Sn monomer at an A step (square microfacet) on Rh(111) | transition-state theory on r2SCAN+rVV10 with PBEsol's prefactor (remark: this method missed its lab check on barriers; the slab's magnetism may be an artefact) | rate per path of hopping along the step's foot (25 °C): 57000 s⁻¹ | rate per path of hopping along the step's foot (100 °C): 2e+06 s⁻¹ | rate per path of hopping along the step's foot (250 °C): 1.2e+08 s⁻¹ | rate per path of hopping along the step's foot (400 °C): 1.1e+09 s⁻¹
one adsorbed palladium atom at a step with a triangular microfacet (B type) on the (111) surface of iridium | transition-state theory on RPBE with r2SCAN+rVV10's prefactor (remark: the same calculation in r2SCAN+rVV10 missed its lab check on barriers) | rate per path of hopping along the step's foot (25 °C): 840 s⁻¹ | rate per path of hopping along the step's foot (100 °C): 63000 s⁻¹ | rate per path of hopping along the step's foot (250 °C): 8.5e+06 s⁻¹ | rate per path of hopping along the step's foot (400 °C): 1.3e+08 s⁻¹
Cu monomer at an A step (square microfacet) on Ti(0001) | transition-state theory on RPBE with PBEsol's prefactor (remark: the same calculation in r2SCAN+rVV10 missed its lab check on barriers) | rate per path of hopping along the step's foot (25 °C): 8.8e+07 s⁻¹ | rate per path of hopping along the step's foot (100 °C): 7.2e+08 s⁻¹ | rate per path of hopping along the step's foot (250 °C): 7.8e+09 s⁻¹ | rate per path of hopping along the step's foot (400 °C): 2.9e+10 s⁻¹
single Sn adatom at a close-packed step of Mo(110) | transition-state theory on PBEsol with r2SCAN+rVV10's prefactor (remark: the same calculation in r2SCAN+rVV10 missed its lab check on barriers) | rate per path of hopping along the step's foot (25 °C): 570000 s⁻¹ | rate per path of hopping along the step's foot (100 °C): 1.2e+07 s⁻¹ | rate per path of hopping along the step's foot (250 °C): 3.6e+08 s⁻¹ | rate per path of hopping along the step's foot (400 °C): 2.4e+09 s⁻¹
a single Sn adatom at a close-packed step of W(110) | transition-state theory on r2SCAN+rVV10 (remark: this method missed its lab check on barriers; the slab's magnetism may be an artefact) | rate per path of hopping along the step's foot (25 °C): 160000 s⁻¹ | rate per path of hopping along the step's foot (100 °C): 4.3e+06 s⁻¹ | rate per path of hopping along the step's foot (250 °C): 1.8e+08 s⁻¹ | rate per path of hopping along the step's foot (400 °C): 1.4e+09 s⁻¹
single Cr adatom at a close-packed step of Pt(100) | transition-state theory on PBEsol with r2SCAN+rVV10's prefactor (remark: the same calculation in r2SCAN+rVV10 missed its lab check on barriers) | rate per path of hopping along the step's foot (25 °C): 1.1 s⁻¹ | rate per path of hopping along the step's foot (100 °C): 390 s⁻¹ | rate per path of hopping along the step's foot (250 °C): 310000 s⁻¹ | rate per path of hopping along the step's foot (400 °C): 1.3e+07 s⁻¹
one adsorbed gold atom at a step with a triangular microfacet (B type) on the (0001) surface of rhenium | transition-state theory on RPBE with r2SCAN+rVV10's prefactor (remark: the same calculation in r2SCAN+rVV10 missed its lab check on barriers) | rate per path of hopping along the step's foot (25 °C): 68000 s⁻¹ | rate per path of hopping along the step's foot (100 °C): 1.9e+06 s⁻¹ | rate per path of hopping along the step's foot (250 °C): 8.5e+07 s⁻¹ | rate per path of hopping along the step's foot (400 °C): 7e+08 s⁻¹
one adsorbed nickel atom at a step with a triangular microfacet (B type) on the (111) surface of aluminum | transition-state theory on PBEsol with r2SCAN+rVV10's prefactor (remark: the same calculation in r2SCAN+rVV10 missed its lab check on barriers; the adatom is metastable, as it's lower once it enters or rearranges the surface) | rate per path of hopping along the step's foot (25 °C): 1900 s⁻¹ | rate per path of hopping along the step's foot (100 °C): 140000 s⁻¹ | rate per path of hopping along the step's foot (250 °C): 1.9e+07 s⁻¹ | rate per path of hopping along the step's foot (400 °C): 2.9e+08 s⁻¹
single Sn adatom at a close-packed step of V(110) | transition-state theory on r2SCAN+rVV10 with PBEsol's prefactor (remark: this method missed its lab check on barriers; the search for paths was incomplete) | rate per path of hopping along the step's foot (25 °C): 4.1e+07 s⁻¹ | rate per path of hopping along the step's foot (100 °C): 3.5e+08 s⁻¹ | rate per path of hopping along the step's foot (250 °C): 4.1e+09 s⁻¹ | rate per path of hopping along the step's foot (400 °C): 1.6e+10 s⁻¹
a single Zr adatom at a close-packed step of Ag(100) | transition-state theory on PBEsol with r2SCAN+rVV10's prefactor (remark: the same calculation in r2SCAN+rVV10 missed its lab check on barriers; the adatom is metastable, as it's lower once it enters or rearranges the surface; functionals disagree on its spin) | rate per path of hopping along the step's foot (25 °C): 59000 s⁻¹ | rate per path of hopping along the step's foot (100 °C): 2e+06 s⁻¹ | rate per path of hopping along the step's foot (250 °C): 1.1e+08 s⁻¹ | rate per path of hopping along the step's foot (400 °C): 1e+09 s⁻¹